{"compound": "In3P2As", "space_group": "P3m1", "system": "under biaxial strain of -2% in the (0001) plane", "method": "PBE+D3", "E_strain [meV per atom]": 8.865, "average in-plane stress (σxx + σyy)/2 (tensile > 0) [GPa]": -2.699}
{"compound": "ScGaAl2N4", "space_group": "P-42m", "system": "+2.25% shear strain between [001] and [100]", "method": "GW (G0W0 from PBE)", "calculated min. direct gap [eV]": 4.509}
{"compound": "Fe6PtGe", "space_group": "P4/mmm", "system": "-2.4% [001] uniaxial strain, lateral dimensions fixed", "method": "DFT-PBE", "density of states within about 0.2 eV of the Fermi energy [states/eV per atom]": 0.745, "spin polarisation near the Fermi level [%]": -22.77, "largest local magnetic moment (spin contribution) [μB]": 2.567, "E_strain [meV per atom]": 4.449, "uniaxial normal stress (compression negative) [GPa]": -4.824}
{"compound": "NbCrN", "space_group": "P4/nmm", "system": "-1% biaxial strain in the (001) plane", "method": "DFT-PBE", "density of states within about 0.2 eV of the Fermi energy [states/eV per atom]": 0.360, "E_strain [meV per atom]": 4.981, "average in-plane stress (σxx + σyy)/2 (tensile > 0) [GPa]": -7.346}
{"compound": "CrFe3O6", "space_group": "R3", "method": "revPBE", "largest local magnetic moment (spin contribution) [μB]": 3.500}
{"compound": "CuNi3Fe8O16", "space_group": "C2", "method": "DFT-r2SCAN", "net magnetization [μB per atom]": 0.04}
{"compound": "YLuO3", "space_group": "P-3m1", "method": "DFT-PBE", "conduction-band effective mass [m_0]": 0.84}
{"compound": "ordered ZnS0.5Se0.5", "space_group": "P3m1", "system": "under uniaxial strain of -0.75% in the [0001] direction", "method": "HSE06@PBE", "calculated min. direct gap [eV]": 2.671}